{"compound": "gas-phase reaction Sr(C5Me5)2 + NH3 → Sr(C5Me5)(NH2) + C5Me5H", "method": "r2SCAN-D4//PBE0-D3(BJ)", "remark": "not checked against measurements", "reaction enthalpy at 298 K [kJ mol⁻¹]": 128.8}
{"compound": "gas-phase dissociative electron attachment e⁻ + CH2NMe2 → MeN=CH2 + CH3⁻", "system": "parent molecule: dimethylaminomethyl radical", "method": "r2SCAN-D4//ωB97X-D3(BJ)", "remark": "not checked against measurements", "thermodynamic threshold energy at 0 K [eV]": 0.98}
{"compound": "3C-SiC", "space_group": "F-43m", "system": "Cl migration by the interstitial mechanism, path: the lowest for long-range travel, charge +1", "method": "DFT-r2SCAN", "remark": "a rival form or path lies close; not checked against measurements", "migration volume (positive if pressure raises the barrier) [Å3]": 1.1, "rate of change of the diffusion barrier with equibiaxial tensile strain in the (001) plane, lowest value over orientations [meV/%]": -59, "maximum ∂Em/∂ε_biax over orientations, (001) plane, tensile strain positive [meV/%]": 54, "lowest (signed) strain coefficient of the migration energy among orientations, under uniaxial tension along [110] [meV/%]": -79, "maximum strain derivative of the migration barrier over orientations, uniaxial stress along [110] (tensile strain positive) [meV/%]": 136}
{"compound": "polar orthorhombic (Pca21) HfO2 with La on 6.25% of the cation sites and compensating vacancies on 1.56% of the O sites", "system": "(001) film at +2% biaxial strain, one quasi-random Hf30La2O63 cell, single domain, axis 1 the long one and 3 along the polarization as counted from fluorite", "method": "DFT (LDA)", "remark": "not checked against measurements", "clamped-film piezoelectric coefficient d33,f along the film normal [pm/V]": -6.08}
{"compound": "a-InGaZnO4 model prepared by cooling at 3 K/ps", "system": "Zn atom (bonded to 4 O; 3.95 Å from the defect) at an O vacancy (charge 0; the missing O was bonded to 2 Ga and 1 Zn; nearest metals Zn at 1.4 Å, Ga at 1.6 Å, Ga at 2.6 Å, Ga at 3.2 Å and Zn at 3.5 Å)", "method": "LAK on r2SCAN geometries", "remark": "such values missed their lab check; a learned potential made the glass", "⁶⁷Zn quadrupolar coupling constant C_Q [MHz]": 38.7}
{"compound": "amorphous 2:1:2 indium-gallium-zinc oxide", "system": "Zn atom (bonded to 5 O at 1.99 to 2.18 Å), defect-free, quenched sample 1", "method": "HSE06 on r2SCAN geometries", "remark": "such values missed their lab check; a learned potential made the glass", "⁶⁷Zn quadrupolar coupling constant C_Q [MHz]": -10.4}
{"compound": "wurtzite ZnO with Li on 25% of the cation sites and Ga on 25% of the cation sites", "system": "stress-free, one quasi-random Zn24Li12Ga12O48 cell, single domain", "method": "DFT (LDA)", "remark": "not checked against measurements", "elastic stiffness coefficient c11 (Voigt notation) [GPa]": 174, "elastic stiffness coefficient c12 (Voigt notation) [GPa]": 92, "elastic stiffness coefficient c13 (Voigt notation) [GPa]": 83, "elastic stiffness coefficient c33 (Voigt notation) [GPa]": 183, "elastic stiffness coefficient c44 (Voigt notation) [GPa]": 39}
{"compound": "bare W(110) surface", "system": "reaction Mo(CO)6 → Mo(CO)5* + CO* at a full inhibitor layer of hexafluoroacetylacetone (enol) (bound by Hhfac → C5HO2F6* + ½ H2; 2.0 per nm²), 1.48 nm² cell, gas at 10 Pa", "method": "transition-state theory on optB88-vdW//r2SCAN+rVV10", "remark": "not checked against measurements; from a constrained structure, not a true saddle; the inhibitors move aside, over an unknown barrier; the product can fall back, so it assumes a further step that takes 1 s; the top may be a constrained point on the way into the layer; with estimated vibrations", "log10 of the net rate per site in s⁻¹ at 150 °C, for this reaction in the absence of competing ones": -8.0, "log10 of the net rate per site in s⁻¹ at 250 °C, for this reaction in the absence of competing ones": -9.5, "log10 of the net rate per site in s⁻¹ at 350 °C, for this reaction in the absence of competing ones": -10.4}
{"compound": "gas-phase reaction of W(CO)5 with Si2H6 giving the oxidative-addition product W(SiH3)2(CO)5", "method": "ωB97X-D3(BJ)", "remark": "the bond is only partly broken in the product", "298 K reaction entropy at 1 bar [J/(mol K)]": -172.3, "ZPE contribution to the enthalpy of reaction [kJ mol⁻¹]": 10.5}
{"compound": "the reaction CH3CHC* → CH2CHC* + H* on Ni-terminated δ-Ni2Si(100) (axes b < a < c)", "method": "harmonic transition-state theory on rev-vdW-DF2", "remark": "this method missed its lab check on barriers", "200 °C forward rate constant, log10(k/s⁻¹)": 3.5, "300 °C forward rate constant, log10(k/s⁻¹)": 5.1, "400 °C forward rate constant, log10(k/s⁻¹)": 6.2, "log10 kb (s⁻¹ per site, unit coverages) at 300 °C": 6.9}
{"compound": "pseudomorphic Zn/Mg(0001)", "system": "1 monolayer", "method": "r2SCAN+rVV10", "surface work function [eV]": 4.32, "d_min(first layer–Mg_sub) [Å]": 2.86, "surface-layer spin moment per atom, magnitude, from Hirshfeld analysis [μB]": 0.00}
{"compound": "gaseous SiCl3(SH)", "system": "name: trichloro(sulfanyl)silane", "method": "ωB97M-V without VV10//ωB97X-D3(BJ)", "remark": "not checked against measurements", "mean static electronic polarizability ⟨α⟩ [Å3]": 12.7}
{"compound": "cleavage of the Si–O bond of the borosilicate glass model cluster Si(OH)3-OB(OH)3⁻ by aqueous H3PO4", "system": "3 further explicit waters, etchant at 1 mol/L, associative path", "method": "LC-ωPBE-D3(BJ)/SMD//B3LYP-D4", "remark": "this method missed its lab check", "Gibbs energy ΔG of the post-reactive complex relative to the reactants at infinite separation (25 °C) [kJ mol⁻¹]": -5.8}
{"compound": "the gas-phase ligand exchange NbF5 + Si2H6 → NbHF4 + SiH3SiH2F", "method": "transition-state theory with Eckart tunneling on r2SCAN-D4//ωB97X-D3(BJ)", "remark": "not checked against measurements", "log10 of the bimolecular rate constant in cm³/(molecule·s) at 100 °C (high-pressure limit)": -24.4, "log10 of the bimolecular rate constant in cm³/(molecule·s) at 200 °C (high-pressure limit)": -22.2, "log10 of the bimolecular rate constant in cm³/(molecule·s) at 300 °C (high-pressure limit)": -20.8, "log10 of the bimolecular rate constant in cm³/(molecule·s) at 400 °C (high-pressure limit)": -19.7}
{"compound": "Mg at the Σ3 (110) twist grain boundary in bcc Mo", "system": "substituting on the most open Mo site, one solute atom per 0.84 nm²", "method": "DFT-r2SCAN", "remark": "this method missed its lab check", "segregation energy ΔE_seg from a bulk Mo substitutional site (negative if bound) [eV]": 0.15}
{"compound": "gas-phase dissociative electron attachment e⁻ + Hf(OMe)4(AsH3) → Hf(OMe)4⁻ + AsH3", "method": "ωB97M-V//ωB97X-D3(BJ)", "remark": "not checked against measurements", "thermodynamic threshold energy at 0 K [eV]": 0.84}
{"compound": "Si(100)-(2×1) with Cl-saturated dimers (1 Cl on each dimer Si)", "system": "one impact of a neutral 50 eV Ar atom, incident along the normal, aimed at a point 0.1 Å from the highest atom, which is Cl, on a line that passes 0.10 Å from Cl 1.9 Å above the top and 0.67 Å from Si at the top, slab at 0 K", "method": "r2SCAN molecular dynamics", "remark": "not checked against measurements; one trajectory, not a mean", "kinetic energy of the scattered Ar [eV]": 0.47, "final-to-initial energy ratio of scattered Ar [%]": 0.9, "off-normal exit angle of the reflected Ar projectile [deg]": 41, "angular deflection of the scattered argon from its initial direction [deg]": 139}
{"compound": "decomposition of surface-bound CH2N to surface-bound HCN and hydrogen adatom on Ni(111)", "method": "optB88-vdW//rev-vdW-DF2", "remark": "the same calculation in rev-vdW-DF2 missed its lab check", "transition-state energy relative to the adsorbed reactant [eV]": 0.98}
{"compound": "gaseous Hf(NH2)2(NMe2)", "system": "name: diamido(dimethylamido)hafnium", "method": "ωB97X-D3(BJ)", "energy of zero-point vibrations [eV]": 3.526}
{"compound": "dissociation of adsorbed HCOOH into adsorbed COOH and H on Ru(0001) at an EtCp precoverage of 1.9 nm⁻²", "system": "1.59 nm² cell", "method": "rev-vdW-DF2", "remark": "this method missed its lab check on clean surfaces' barriers; the clean surface's cell may differ in width", "change in transition-state energy from the clean surface, with both energies relative to the gas [eV]": 0.19}
{"compound": "dehydrated surface of amorphous SiO2 bearing strained, exposed Si centers and 1.4 free OH groups per square nanometer", "system": "reaction RuO4 → RuO3* + O* (opening one of the surface's Si-O bonds), 1.45 nm² cell", "method": "HSE06-D3(BJ)//r2SCAN+rVV10", "remark": "not checked against measurements; one patch of a glass that a learned potential made; the slab has a lower form", "ΔEr for forming the adsorbed products from the non-interacting reactants, with the surface annealed [eV]": -1.17}
{"compound": "O vacancy at the 180° domain boundary on the (010) plane in polar Pca2₁ Hf0.5Zr0.5O2", "system": "with the tetragonal pattern reversed and the polar layers in register, which is locally Pbca, cations ordered in planes that alternate along c, charge +1, defect at (0.25, 0.25, 0.25) of the non-polar parent's cell, 4-fold O site, one defect per 53 Å² of wall, wall moving with oxygen crossing the cation plane", "method": "LDA on r2SCAN+rVV10 geometries", "remark": "not checked against measurements", "barrier to domain-wall motion in the defect-free reference, same wall area [eV]": 0.766}
{"compound": "MoO2Cl(ads) → MoOCl(ads) + O(ads) on Si-terminated Mo3Si(110)", "method": "harmonic transition-state theory on r2SCAN+rVV10//rev-vdW-DF2", "remark": "the same calculation in rev-vdW-DF2 missed its lab check on barriers; the barrier may be far too high, as the path may not begin at the reactant's lowest pose", "200 °C forward rate constant, log10(k/s⁻¹)": 4.2, "300 °C forward rate constant, log10(k/s⁻¹)": 5.7, "400 °C forward rate constant, log10(k/s⁻¹)": 6.8, "log10 kb (s⁻¹ per site, unit coverages) at 300 °C": 6.6}
{"compound": "W(110) (bare) against a-Si3N4 terminated by NH2 at 4.3 per nm² and NH at 4.3 per nm²", "system": "initial uptake of HfCl4 after the inhibitor iodoethane (100 Pa; a full layer wherever it stays), precursor at 10 Pa", "method": "transition-state theory on optB88-vdW//r2SCAN+rVV10 (no better than guessing on published processes)", "remark": "r2SCAN+rVV10 missed its lab check on sticking probabilities; first steps on ideal surfaces, not a film's selectivity; one patch of a glass that a learned potential made; the limits are for a further step that takes 1 s or no time; the slab has a lower form; this approach missed its lab check on selectivity; uptake on Si3N4 may be too high; uptake on W(110) is rough", "lower limit of log10 of the uptake-rate ratio W(110)/Si3N4 at 150 °C": -14.9, "lower limit of log10 of the uptake-rate ratio W(110)/Si3N4 at 250 °C": -15.5, "lower limit of log10 of the uptake-rate ratio W(110)/Si3N4 at 350 °C": -15.8, "upper estimate of log10 of the uptake rate on W(110) relative to Si3N4 at 150 °C": -2.0, "upper estimate of log10 of the uptake rate on W(110) relative to Si3N4 at 250 °C": -2.5, "upper estimate of log10 of the uptake rate on W(110) relative to Si3N4 at 350 °C": -2.7}